r2SCAN run on WV3Ta4Si16 (space group P222, No. 16), (101) surface finished: surface energy = 1.80 J/m²